First-principles data

When rhombohedral La3YO6 in R-3 (window: 120 400) is calculated with DFT-HSE06, the strongest Raman line between 120 and 400 cm⁻¹ in HSE06 is 287 cm⁻¹, the scattering efficiency of the strongest Raman line between 120 and 400 cm⁻¹ in HSE06 is 115.2 10⁻⁹ per cm and steradian, the scattering efficiency of all the Raman lines between 120 and 400 cm⁻¹, longitudinal ones aside, in HSE06 is 371.8 10⁻⁹ per cm and steradian, the share of the strongest Raman line between 120 and 400 cm⁻¹ in the spectrum's area, in HSE06 is 28 % and the highest vibration at Γ, without the longitudinal shift, in HSE06 is 563 cm⁻¹.